{"compound": "Si(100)-(2×1):H with one H on each dimer atom", "system": "etch step Cl(g) → Cl (on its neighbour Si), with none of the surface's bonds parted (the first reaction of Cl• near the Si-Si back bond of (*Si)2SiCl2; once the site has reacted with 1 HCl), 1.18 nm² slab cell", "method": "r²SCAN+rVV10", "remark": "a structure isn't fully relaxed; its electronic state is in doubt", "new Si–Cl bond length in the product [Å]": 2.24}
{"compound": "amorphous SiO2 with 4.1 OH per nm²", "system": "etch step (*O)2Si(OH)2 + HCl(g) → (*O)SiCl(OH)2 + *OH (HCl breaking the Si-O back bond), at a site where one Si atom starts bonded to O at 1.60, O at 1.63, O at 1.64, O at 1.64 Å, 1.45 nm² cell", "method": "r²SCAN+rVV10", "remark": "one patch of a glass that a learned potential made; one site of one small amorphous model; the surface is metastable, as it has a lower form", "new Si–Cl bond length in the product [Å]": 2.09, "new O–H bond length in the product [Å]": 0.96}